Simulation summary

Within r²SCAN, La2Ru3Zn (R-3m) is found to have a magnetic moment per atom of 0.0 Bohr magnetons per atom.
Within r²SCAN, As2CoIrZr2 (Pm) is found to have a ΔH_f of -1.0 eV per atom.
Ag3Ga4Mg4 (C2/m) was studied in r²SCAN, where its d_NN(Ga–Ga) equals 2.54 angstrom, its d_NN(Ag–Ga) equals 2.59 angstrom, its d_NN(Mg–Ga) equals 2.93 angstrom and its d_NN(Mg–Ag) equals 2.95 angstrom.
Within r²SCAN, Ge3Ru2Sc3 (Cmcm) is found to have a n(Ge 4p) per atom summed over filled states of 3.1 and an occupied Ge 4p band center relative to the Fermi level of -3.20 eV.